According to PBEsol, CdZnHg2STe3 (Amm2) (biaxial ε_∥ = -0.8%, (001) plane) (remark: without LO-TO splitting) has a highest phonon wavenumber at q = 0 (without LO–TO splitting) of 233 1/cm.
At the PET-OMat-S (machine-learned potential) level, LiRh2Sn (Fm-3m) (remark: without LO-TO splitting) shows a highest phonon wavenumber at q = 0 (without LO–TO splitting) of 381 1/cm.
According to r2SCAN, B19 TiPt (biaxial ε_∥ = +1%, (001) plane) (remark: without LO-TO splitting) has a highest phonon wavenumber at q = 0 (without LO–TO splitting) of 244 1/cm.
At the PBEsol level, In5GaN6 (C222) (remark: without LO-TO splitting) shows a highest phonon wavenumber at q = 0 (without LO–TO splitting) of 602 1/cm.